Calculated properties

1. H-terminated Si(100)-(2×1) with one H per dimer atom, reaction Si-H* + AlMe3 → Si-Me* + AlHMe2 (ligand's swap with surface hydrogen), 1.18 nm² cell: r2SCAN+rVV10 (remark: so low a frequency is only rough) lower bound on the transition state's imaginary frequency 180 cm-1